Computed values

Within r2SCAN, Sc₅Zn₂Bi (I4/mcm, no. 140) is found to have a mean net atomic charge of Sc from Bader analysis of 1.30 e, a mean net atomic charge of Zn from Bader analysis of -2.05 e and a mean net atomic charge of Bi from Bader analysis of -2.10 e.
NaTlTe₂ (P-6m2, no. 187) was studied in r²SCAN+rVV10, where its mean net atomic charge of Na from Bader analysis equals 0.85 e, its mean net atomic charge of Tl from Bader analysis equals 0.44 e and its mean net atomic charge of Te from Bader analysis equals -0.64 e.
Ca₂Pt₄Al₃ (Cmce, no. 64) was studied in r2SCAN, where its mean net atomic charge of Ca from Bader analysis equals 1.40 e, its mean net atomic charge of Pt from Bader analysis equals -2.12 e and its mean net atomic charge of Al from Bader analysis equals 1.90 e.
Within r2SCAN, Hf₃Mn₄P₄ (Immm, no. 71) is found to have a mean net atomic charge of Hf from Bader analysis of 1.61 e, a mean net atomic charge of Mn from Bader analysis of 0.35 e and a mean net atomic charge of P from Bader analysis of -1.56 e.
Within r²SCAN+rVV10, C₁₈H₁₆BrNO₂ (P-1, no. 2) is found to have a mean net atomic charge of C from Bader analysis of 0.08 e, a mean net atomic charge of H from Bader analysis of 0.15 e, a mean net atomic charge of O from Bader analysis of -1.28 e, a mean net atomic charge of N from Bader analysis of -1.21 e and a mean net atomic charge of Br from Bader analysis of -0.10 e.
Sr₂ZnO₂Br₂ (I4/mmm, no. 139) was studied in r²SCAN+rVV10, where its mean net atomic charge of Sr from Bader analysis equals 1.57 e, its mean net atomic charge of Zn from Bader analysis equals 1.23 e, its mean net atomic charge of O from Bader analysis equals -1.41 e and its mean net atomic charge of Br from Bader analysis equals -0.78 e.
Within r²SCAN+rVV10, CsInSe2 (C2/c) is found to have a mean net atomic charge of Cs from Bader analysis of 0.81 e, a mean net atomic charge of In from Bader analysis of 1.12 e and a mean net atomic charge of Se from Bader analysis of -0.96 e.
ordered ZnSe₀.₅S₀.₅ (R3m, no. 160) was studied in r2SCAN, where its mean net atomic charge of Zn from Bader analysis equals 0.90 e, its mean net atomic charge of Se from Bader analysis equals -0.84 e and its mean net atomic charge of S from Bader analysis equals -0.96 e.
Within r2SCAN, tetragonal YSi₂ is found to have a mean net atomic charge of Y from Bader analysis of 1.63 e and a mean net atomic charge of Si from Bader analysis of -0.81 e.
CsPbYBr₆ (P312, no. 149) was studied in r²SCAN+rVV10, where its mean net atomic charge of Cs from Bader analysis equals 0.87 e, its mean net atomic charge of Pb from Bader analysis equals 1.22 e, its mean net atomic charge of Y from Bader analysis equals 2.10 e and its mean net atomic charge of Br from Bader analysis equals -0.70 e.
La₂Pt₃InSi₄ (P-4m2, no. 115) was studied in r2SCAN, where its mean net atomic charge of La from Bader analysis equals 1.58 e, its mean net atomic charge of Pt from Bader analysis equals -1.72 e, its mean net atomic charge of In from Bader analysis equals 0.32 e and its mean net atomic charge of Si from Bader analysis equals 0.42 e.
YNiIrGe₂ (P4/nmm, no. 129) was studied in r2SCAN, where its mean net atomic charge of Y from Bader analysis equals 1.78 e, its mean net atomic charge of Ni from Bader analysis equals -0.63 e, its mean net atomic charge of Ir from Bader analysis equals -0.94 e and its mean net atomic charge of Ge from Bader analysis equals -0.10 e.